Simulation summary

ωB97M-V//r²SCAN+rVV10 run on amorphous AlF3 (a-AlF3), reaction Al* + 3 F* + 3 SiCl4(g) → Al vacancy + AlCl3(g) + 3 SiFCl3(g) at a top Al atom (originally bonded to 5 F), simulation cell with a 1.39 nm² cross-section parallel to the surface (remark: r2SCAN+rVV10 missed its lab check on which materials etch; one site of one small amorphous model) finished: net reaction energy per atom removed = 3.29 eV
ωB97M-V//r²SCAN+rVV10 run on β-ZrF4 (100) facet, reaction Zr* + 4 F* + 4 Zn(C2H5)2(g) → Zr vacancy + Zr(C2H5)4(g) + 4 ZnF(C2H5)(g) at a top Zr atom (originally bonded to 6 F), simulation cell with a 1.54 nm² cross-section parallel to the surface (remark: r2SCAN+rVV10 missed its lab check on which materials etch) finished: net reaction energy per atom removed = 8.63 eV
rev-vdW-DF2//r²SCAN+rVV10 run on solid MgO (space group Fm-3m), etch reaction MgO(s) + 2 HCl(g) + CO(g) → MgCl2(CO)(g) + H2O(g) (remark: only r2SCAN+rVV10 has a lab check's verdict) finished: net reaction energy per atom removed = 0.88 eV
rev-vdW-DF2//r²SCAN+rVV10 run on fluorinated β-Ga2O3(010), θ(F) = 11.6 nm⁻², reaction Ga* + 3 F* + 2 Ga(NMe2)3(g) → Ga vacancy + 3 GaF(NMe2)2(g) at a top Ga atom (originally bonded to 3 F and 2 O), simulation cell with a 1.37 nm² cross-section parallel to the surface (remark: r2SCAN+rVV10 missed its lab check on which materials etch; the surface is metastable, as it has a lower form) finished: net reaction energy per atom removed = 3.28 eV
rev-vdW-DF2//r²SCAN+rVV10 run on bulk Co (space group P63/mmc), etch reaction Co(s) + Htfac(g) → Co(tfac)(g) + 0.5 H2(g) (tfac = trifluoroacetylacetonate) (remark: only r2SCAN+rVV10 has a lab check's verdict) finished: net reaction energy per atom removed = 3.06 eV
HSE06-D3(BJ)//r²SCAN+rVV10 run on solid ZnF2 (space group P42/mnm), etch reaction ZnF2(s) + C2H6(g) → ZnF(C2H5)(g) + HF(g) (remark: only r2SCAN+rVV10 has a lab check's verdict) finished: net reaction energy per atom removed = 3.23 eV
rev-vdW-DF2//r²SCAN+rVV10 run on fluorinated m-ZrO2(-111) with 18.0 F/nm², reaction Zr* + 4 F* + 2 CH4(g) → Zr vacancy + ZrF2(CH3)2(g) + 2 HF(g) at a top Zr atom (originally bonded to already come out onto the surface, 6.4 Å from its site, and has 6 F), on a reconstructed surface, cell area 1.33 nm² (remark: r2SCAN+rVV10 missed its lab check on which materials etch; the surface has many rebuilt forms, and lower ones may exist; the surface is metastable, as it has a lower form) finished: net reaction energy per atom removed = 6.78 eV
HSE06-D3(BJ)//r²SCAN+rVV10 run on solid CoCl2 (space group R-3m), etch reaction CoCl2(s) + H2(g) → CoHCl(g) + HCl(g) (remark: only r2SCAN+rVV10 has a lab check's verdict; a structure isn't fully relaxed) finished: net reaction energy per atom removed = 3.93 eV